First-principles data

formula  system  method  Wiberg bond index (WBI) for the Hf-O bond to the departing group  central Hf atomic charge (IAO) [e]  partial charge on the leaving oxygen from intrinsic atomic orbital analysis [e]
first intermediate in H3PO4-induced Hf–O bond rupture in water for a Hf(OH)3–OHf(OH)3 cluster representing HfO2  no further explicit waters, etchant at 1 mol/L, a path on which the metal first binds the new group; at this point: with the bond whole and a new group other than water on the metal  ωB97M-V/SMD//B3LYP-D4  0.87  1.84  -0.84
second intermediate of Hf–O bond scission in Hf(OH)F2–OHf(OH)3 (HfO2 cluster model) by aqueous HF together with H3O⁺  3 further explicit waters, etchant at 1 mol/L, its parts already together, a path on which the metal first binds the new group; at this point: with the bond whole and a new group other than water on the metal  ωB97M-V/SMD//B3LYP-D4  0.49  1.91  -0.81